## Pb3CdS4 (1 0 0) surface (Imm2), 8.1 Å film
r2SCAN results
ionization potential (IP): 5.02 eV

## InGa2TeSe2 (Cm), sheet, 2 layers
PBE0@PBE results
remark: doubtful
ionization potential (IP): 5.80 eV

## KCNSe (0 1 0) surface (P2_1/c), 7.5 Å film
HSE06 results
ionization potential (IP): 6.11 eV

## MgSnBi2 (1 1 0) surface (I-42d), 11.9 Å film
HSEsol results
ionization potential (IP): 4.73 eV

## CuCrS2 (R3m), (11-20) surface, 6.9 Å film
r2SCAN results
ionization potential (IP): 5.04 eV

## MgCd2SSe2 (0 1 0) surface (Cmc2_1), 10.9 Å film
TASK results
ionization potential (IP): 6.20 eV

## GdSI, P atom occupying a S lattice site (PS) in a sheet, 1 in 12
HSE06 results
remark: doubtful
ionization potential (IP): 6.91 eV

## KZnP (11-20) surface (P-6m2), 6.0 Å film
PBEsol results
ionization potential (IP): 3.82 eV

## Hf2ZrS2Se4 (C2/m), sheet, 2 layers
HSE06+D3 results
ionization potential (IP): 6.30 eV

## Cs2In2As2O (C2/m), (010) surface, 10.8 Å film
MS-PBEl results
ionization potential (IP): 3.71 eV

## Zn2OSe (1 1 0) surface (I-42d), 3.6 Å film
SG4 results
ionization potential (IP): 5.99 eV

## Ga3AlN2As2 (0 1 0) surface (Cm), 7.1 Å film
HSE06 results
ionization potential (IP): 5.33 eV

## MgPbSe2 (1 0 0) surface (C2/m), 10.1 Å film
HSE06 results
ionization potential (IP): 4.23 eV

## Be2Zn3Se5 (11-20) surface (R3m), 3.8 Å film
sX-LDA results
ionization potential (IP): 6.84 eV

## LaAt3 (Cmcm), 2D sheet, 2 layers
r2SCAN+D4 results
ionization potential (IP): 5.66 eV

## cotunnite (PbCl2) (Pnma), (110) surface, 7.2 Å film
HSEsol results
ionization potential (IP): 7.20 eV